Computed values

At the r2SCAN level, zinc-blende SiGe (F-43m) (+1% biaxial strain in the (001) plane, other dimensions held) shows a strain-induced change in total energy of 2.612 meV/atom and a mean biaxial stress (tension positive) of 1.922 GPa.
At the LDA level, rhombohedral Al2AsP (R3m) (under biaxial strain of +1% in the (0001) plane, other dimensions fixed) shows a strain-induced change in total energy of 2.683 meV/atom and a mean biaxial stress (tension positive) of 1.963 GPa.
According to PBEsol, orthorhombic Ga4P3Sb (Amm2) (under uniaxial strain of +0.5% in the [100] direction) has a strain-induced change in total energy of 0.180 meV/atom and a σ_uniaxial (tensile > 0) of 0.566 GPa.
At the PBEsol level, tetragonal OSYb2 (P4/mmm) (under biaxial strain of +2% in the (001) plane, other dimensions fixed) (remark: 4f levels left out) shows a strain-induced change in total energy of 9.544 meV/atom and a mean biaxial stress (tension positive) of 4.229 GPa.
According to PET-MAD-S 1.6 (machine-learned potential), Ta4Nb4As3P5 (Pm) (+1.6% uniaxial strain along [100]) has a strain-induced change in total energy of 2.953 meV/atom and a σ_uniaxial (tensile > 0) of 3.616 GPa.
At the SevenNet-l3i5+D3(BJ) (machine-learned potential) level, monoclinic Mo4S4SeTe3 (Cm) ((100) in-plane biaxial strain of +0.8%) shows a strain-induced change in total energy of 1.383 meV/atom and a mean biaxial stress (tension positive) of 1.382 GPa.
At the PET-OMat-S (machine-learned potential) level, orthorhombic CoGe3Hf3Pd2 (Amm2) ([010], [100] shear strain component = +1.5%) shows a strain-induced change in total energy of 0.981 meV/atom and a τ_shear of 1.266 GPa.
At the PW91 level, monoclinic AgAsO2 (C2) (under uniaxial strain of +0.5% in the [001] direction) shows a strain-induced change in total energy of 0.063 meV/atom and a σ_uniaxial (tensile > 0) of 0.219 GPa.